DFT results

| Crystal | Space group | Functional | Elastic constant (C11) [GPa] | Elastic constant (C12) [GPa] | Elastic constant (C13) [GPa] | Elastic constant (C33) [GPa] | Elastic constant (C44) [GPa] | Elastic constant (C66) [GPa] |
|---|---|---|---|---|---|---|---|---|
| tetragonal RhCu6Au | P4/mmm | r2SCAN | 212 | 154 | 155 | 212 | 82.3 | 84.3 |